First-principles data

We ran DFT-PBEsol on PtNi2Sc3 [P-3m1, no. 164] and found that its density of electronic states g(E) within roughly 0.4 eV on either side of the Fermi level is 0.690 states/eV per atom and its alloy formation enthalpy from the Pm-3m parent compounds ScNi and ScPt is -13.72 meV per atom.